Computed values

## CaIn2O4 (Cmcm), +1.5% biaxial strain in the (100) plane, other dimensions held
HSE06 hybrid DFT results
mean distance to the nearest neighbour: 2.188 Å
shortest distance from Ca to its first shell of neighbours: 2.307 Å
longest distance from Ca to its first shell of neighbours: 2.517 Å